Simulation summary

Q: What does r2SCAN on r2SCAN+rVV10 geometries give for reacted SiHMe3 (split into C3H9Si (on O) and H (on Si)) on dried amorphous SiO2, with strained, exposed Si and 1.4 free OH per nm² (coverage 0.69 per nm²) (remark: one small patch, and a learned potential made the glass; the surface is metastable, as it has a lower form; other products may be lower)?
A: The adsorbate-induced vacuum level shift relative to the adsorbate-free surface is -0.35 eV.

Task: estimate the HSE06 on r2SCAN geometries result for an O atom (neighbours Ga at 1.85 Å (which has 4 O), Zn at 1.94 Å (4 O), In at 2.15 Å (4 O); 2.47 Å from the defect) at an O vacancy (charge +2; the missing O was bonded to 1 In, 1 Ga and 1 Zn; nearest metals In at 2.3 Å, Zn at 2.4 Å, Ga at 2.8 Å, In at 3.1 Å and Ga at 3.4 Å) in InGaZnO4 (amorphous, low density, 5.24 g/cm³) (remark: such values missed their lab check; a learned potential made the glass).
Answer: C_Q(¹⁷O) 4.93 MHz and quadrupole asymmetry parameter η 0.66

Task: estimate the RPBE result for the Σ21 (4-21)[11-2] symmetric tilt grain boundary in bcc W (remark: not checked against measurements).
Answer: work of separation per unit area 4.42 J m⁻²

Q: What does r2SCAN + Landauer transport give for the Σ7 (321) symmetric tilt boundary about [-111] in CsCl-type RuAl with silicon in place of aluminum (3.0 at/nm² of solute) (remark: this method missed its lab check on pure metals' clean boundaries; may not be converged)?
A: The RA_doped − RA_clean is -0.060 fΩ m², the resistance–area product (RA) is 1.05 fΩ m², the mean electron reflection probability is 59.1 % and the Landauer G/A is 0.5601 ×10¹⁵ S/m².

Task: estimate the LDA on r2SCAN+rVV10 geometries result for a free-standing (010) film of 6 cation layers cut from non-polar orthorhombic (Pbcn) Hf0.5Zr0.5O2 (indexed on a 4.9 × 5.7 × 5.2 Å cell, Hf and Zr in alternate planes, bare) (remark: not checked against measurements).
Answer: surface energy γ (mean of both faces) 1.53 J m⁻², excess energy over the monoclinic bulk crystal (space group P21/c) 603.7 meV per cation, bulk energy of the parent phase with respect to monoclinic P21/c bulk 194.4 meV per cation and unsigned vacuum potential jump ΔV_vac between opposite faces 0.28 eV

Q: What does r2SCAN give for a gold-on-hafnium substitution (Au(Hf)) in monoclinic HfO2 (P21/c) (net spin moment: 0 μB for charge -3, 1 μB for charge -4) (remark: it has rearranged away from the named sites; one charge is never the lowest (negative U); such values missed their lab check)?
A: The relaxation energy in charge state -3, from the equilibrium geometry of charge state -4 is 1.88 eV, the mean number of phonons emitted (Huang–Rhys factor) on relaxing in charge state -3 from the charge -4 geometry is 82, the ħΩ (charge -3, -3/-4 configuration coordinate) is 20 meV and the ħΩ (charge -4, -3/-4 configuration coordinate) is 17 meV.

Q: What does ωB97X-D3(BJ) give for gaseous GaCl3(AsH3)⁻ (doublet, in loosely held pieces, anion of: (arsine)trichlorogallium)?
A: The energy of zero-point vibrations is 0.726 eV, the minimum harmonic frequency ω_min is 19 cm⁻¹ and the max. harmonic vib. freq. is 2308 cm⁻¹.

Task: estimate the r2SCAN+rVV10 result for Li adatom on free-standing 1L 1H-MoSe2 with one top-face Se atom exchanged for O (remark: this method missed its lab check).
Answer: maximum binding energy over all sites, relative to the free atom (positive = bound) 2.17 eV, energy at the top of the pass-through barrier, relative to the atom far from the sheet 1.58 eV, adsorption energy at the most stable site relative to bulk Li, negative if more stable than the bulk -0.55 eV, energy relative to bulk Li at the transition state for passing through 3.20 eV, relative energy of the deepest site (zero: adatom on pristine sheet) -0.58 eV and energy relative to an adatom on the pristine sheet at the transition state for passing through 3.18 eV

Task: estimate the binary-encounter-Bethe (BEB) theory on Hartree-Fock orbitals with an ωB97M-V threshold result for gaseous IrCp(chd) (name: (1,3-cyclohexadiene)(cyclopentadienyl)iridium) (remark: not checked against measurements; Hartree-Fock's electronic state may differ from DFT's).
Answer: Maxwellian-averaged ionization rate coefficient at an electron temperature of 2 eV 1.5e-15 m³/s, Maxwellian-averaged ionization rate coefficient at an electron temperature of 3 eV 9.1e-15 m³/s, Maxwellian-averaged ionization rate coefficient at an electron temperature of 5 eV 4.9e-14 m³/s and Maxwellian-averaged ionization rate coefficient at an electron temperature of 10 eV 2.3e-13 m³/s

Task: estimate the r2SCAN on r2SCAN+rVV10 geometries result for a C atom (in C5H13AlO; bonded to H, O and 2 C) of reacted AlMe2(OiPr) (turned into C5H13AlFO (with F from the slab, on Si)) on F-covered Si(100)-p(2×1) with all dimers doubly occupied (one F per dimer Si) (θ = 0.85 nm⁻²) (remark: other products may be lower).
Answer: ground-state Bader charge of C 0.41 e

Task: estimate the PBEsol result for wurtzite BeO doped with 4.17% Zn on the cation sites (fully relaxed Be46Zn2O48 supercell, one special quasi-random structure) (remark: not checked against measurements).
Answer: cell length a 2.715 Å and c-axis length 4.410 Å

Q: What does rev-vdW-DF2 give for the band of the bend of NH bonded to three Al (the higher in wavenumber of 2 such; one mode per cell) at the reacting site after the step N-H* + MoO2Cl2 → N-MoO2Cl* + HCl on NH2/H-terminated AlN(10-10) (one NH2 on each surface Al, one H on each surface N) (computational cell 0.9 nm² in area) (remark: not checked against measurements; the product may have lower forms)?
A: The absolute IR intensity A per cell (E-field perpendicular to the surface) is 0.3 km/mol.

Q: What does ωB97M-V/SMD//B3LYP-D4 give for Si–F bond cleavage in Si(OH)F2-F via acid hydrolysis with H3O⁺ in water (3 additional explicit water molecules, 1 M etchant, associative mechanism) (remark: this method missed its lab check; probably too high, as the hydronium must stay beside the bond)?
A: The electronic energy of the reactant complex relative to the isolated reactants is -28.4 kJ mol⁻¹, the electronic energy of the Si–O bond-forming first transition state with respect to the separated reactants is -17.4 kJ mol⁻¹, the electronic energy of the first intermediate (adduct) relative to the separated reactants is -36.5 kJ mol⁻¹, the electronic energy of TS2 (H transfer) relative to the separated reactants is -6.1 kJ mol⁻¹, the INT2 (adduct) electronic energy relative to infinitely separated reactants is -29.8 kJ mol⁻¹ and the ΔEel(TS3, Si–F cleavage + H transfer) vs. separated reactants is 10.2 kJ mol⁻¹.

Q: What does optB88-vdW//r2SCAN+rVV10 give for the reaction C11H19O2* + H2O → Hthd + OH* at a full inhibitor layer of 2,2,6,6-tetramethyl-3,5-heptanedione (enol) (bound by Hthd → C11H19O2* + ½ H2; 1.3 per nm²) on bare Cu(111) (1.48 nm² cell) (remark: r2SCAN+rVV10 missed its lab check on layers' densities and losses; includes a rearrangement of the surface)?
A: The activation barrier relative to the adsorbed state is 0.40 eV.

Task: estimate the transition-state theory with Eckart tunneling on PW6B95-D3(BJ)//ωB97X-D3(BJ) result for the gas-phase reaction HfCpCl3 + SiH3NHSiH3 → Hf(N(SiH3)2)CpCl2 + HCl (second reactant: a molecular model of an imide bridge; surface modeled: silicon nitride) (remark: not checked against measurements).
Answer: log₁₀ of the second-order rate constant (cm³ molecule⁻¹ s⁻¹) in the infinite-pressure limit at 100 °C -26.3, log₁₀ of the second-order rate constant (cm³ molecule⁻¹ s⁻¹) in the infinite-pressure limit at 200 °C -24.3, log₁₀ of the second-order rate constant (cm³ molecule⁻¹ s⁻¹) in the infinite-pressure limit at 300 °C -22.9 and log₁₀ of the second-order rate constant (cm³ molecule⁻¹ s⁻¹) in the infinite-pressure limit at 400 °C -21.9

Q: What does PBEsol give for tetragonal HfO2:La,Ta (P42/nmc, 3.12% La and 3.12% Ta relative to all cations) (fully relaxed Hf30LaTaO64 supercell, one special quasi-random structure) (remark: the same calculation in r2SCAN+rVV10 missed its lab check; the tetragonal cell is distorted, and is tetragonal only on average; functionals disagree widely)?
A: The orientationally averaged static dielectric constant, clamped cell is 48.9, the minimum principal value of the static relative permittivity tensor at fixed strain is 21.0, the intermediate principal low-frequency dielectric constant at constant strain, ionic plus electronic is 53.5 and the ε_max^S (static, largest principal value) is 72.3.